Calculated properties

## CrTiSi2C4 (#156)
HSE06 results
largest atomic spin magnetic moment: 2.067 Bohr magnetons

## Si4C3Ge (#215), at 4 GPa
MS2 results
density of states N(E) averaged over approximately EF ± 0.2 eV: 0.137 states/eV per atom

## Ga2Al3N5 (#160), at 2 GPa
PBEsol results
wavenumber of the lowest-lying optical phonon at the Brillouin zone centre (negative if imaginary): 93.63 cm^-1
directionally averaged lattice thermal conductivity κL at 300 K: 128.4 W/m-K
phonon thermal conductivity κph in the plane normal to c at 300 K: 155.3 W/m-K
isotopically pure lattice thermal conductivity κ_pure at 300 K, averaged over x, y and z: 137.2 W/m-K

## MgNiO2 (#141), under biaxial strain of +1% in the (001) plane
HSE06 results
remark: not the ground state
cell volume per atom: 9.3 Å³ per atom

## AgAl4 (#166), under uniaxial strain of -2% in the [11-20] direction
PBEsol results
calculated band gap Eg: 0.00 eV

## Sr3MgIn2 (P4/mmm)
rev-vdW-DF2 results
density of states N(E) averaged over approximately EF ± 0.2 eV: 0.639 states/eV per atom

## Zn3Y6Al2In (#71)
r²SCAN results
wavenumber of the lowest-lying optical phonon at the Brillouin zone centre (negative if imaginary): 47.09 cm^-1

## AgPbBr3 (#6), under biaxial strain of +1.2% in the (001) plane
r²SCAN results
wavenumber of the lowest-lying optical phonon at the Brillouin zone centre (negative if imaginary): 12.68 cm^-1
average high-frequency dielectric constant: 4.058
static refractive index n(0) averaged over directions: 2.014

## TaRh (Cmcm)
PBEsol results
wavenumber of the lowest-lying optical phonon at the Brillouin zone centre (negative if imaginary): 89.00 cm^-1

## Mg3Pt2CuGa3 (#189)
PBEsol results
remark: doubtful: the cell is unstable against strain in DFT
single-crystal elastic constant C11: 136.4 GPa
single-crystal elastic constant C12: 87.60 GPa
single-crystal elastic constant C13: 107.1 GPa
single-crystal elastic constant C33: 48.97 GPa
single-crystal elastic constant C44: 60.37 GPa

## TaMo5 (#164)
PET-OMat-S (machine-learned potential) results
ΔEf: -0.08 eV/atom

## Heusler ZrPd2Al, +3% (001) biaxial strain, out-of-plane dimension fixed
r²SCAN results
remark: without LO-TO splitting
highest phonon wavenumber at q = 0 (without LO–TO splitting): 225 cm^-1

## LaYPd2 (Amm2)
PBEsol results
cell volume per atom: 23.0 Å³ per atom

## Ba4GeS5 (#79)
DSH results
calculated band gap Eg: 3.38 eV

## Cs2TeCl4I2 (#139)
PBEsol results
ΔEf: -1.27 eV/atom

## ZrSeS (#8)
r2SCAN+rVV10 results
ΔEf: -1.72 eV/atom

## BaCdSnO4 (#26)
r²SCAN results
calculated band gap Eg: 2.11 eV

## Ba2OsH6 (#225)
WC results
cell volume per atom: 14.1 Å³ per atom

## CrAs2 (#194)
optB88-vdW+U results
calculated band gap Eg: 0.00 eV

## KLi2P (#160)
r²SCAN results
ΔEf: -0.65 eV/atom

## AcAg2BSe3S (#1)
r²SCAN results
remark: without LO-TO splitting
highest phonon wavenumber at q = 0 (without LO–TO splitting): 631 cm^-1

## HfIr3 (#221), applied [001]–[110] shear of +0.75%
AM05 results
density of states N(E) averaged over approximately EF ± 0.2 eV: 0.679 states/eV per atom
average electron speed at the Fermi level: 5.101 10⁵ m/s
energy relative to the unstrained structure: 0.621 meV per atom
τ_shear: 1.765 GPa

## BaAgAu2Ga (#119)
PET-OMat-S (machine-learned potential) results
single-crystal elastic constant C44: 14.08 GPa
isotropic Poisson ratio (VRH): 0.407
longitudinal wave velocity of the polycrystalline aggregate: 2.752 km/s
aggregate shear-wave velocity VS: 1.090 km/s
θD from the mean sound velocity: 126.2 K

## Bi3SbSSeTe4 (#8)
r2SCAN+D3(BJ) results
electron effective mass: 0.26 m_0

## TaTi2Al4 (#139)
PBEsol results
resistivity ρ at 300 K: 37.4 uOhm cm

## SrAg2S2 (P-3m1)
HSE06 results
bulk modulus: 57 GPa

## Au2HgGeTe4 (#121)
SevenNet-0 (machine-learned potential) results
bulk modulus: 45 GPa

## Cs2PbMnBr6 (#164)
PBEsol results
bulk modulus: 10 GPa

## MnCo2Sn (Fm-3m)
HSE06 results
net magnetization: 1.86 μ_B/atom
measured: saturation moment per atom = 1.27 μB

## FeAuF6 (R-3), +1.6% biaxial strain in the (10-10) plane
HSE06 results
remark: without LO-TO splitting
highest phonon wavenumber at q = 0 (without LO–TO splitting): 586 cm^-1

## YLiSSe (#35)
DD-r2SCANH results
calculated band gap Eg: 3.42 eV

## Tb2O2S (#164)
HISS results
density of states N(E) averaged over approximately EF ± 0.2 eV: 1.539 states/eV per atom
spin polarization around the Fermi energy: -100 %
largest atomic spin magnetic moment: 5.914 Bohr magnetons
measured: ordered moment = 8.36 μB (for Tb, 1.5 K)